{"compound": "Ge_Si defect 3.4 Å beneath the Si/Ti-terminated (210) surface of TiSi", "system": "b < c < a setting", "method": "rev-vdW-DF2", "z(Ge) − z(top atoms of clean surface) [Å]": -3.32, "Ge off-centering distance [Å]": 0.06, "nearest Ge–Si separation [Å]": 2.45, "nearest Ge–Ti separation [Å]": 2.54, "net charge on germanium (Bader partitioning) [e]": -1.20, "maximum host-atom displacement [Å]": 0.06}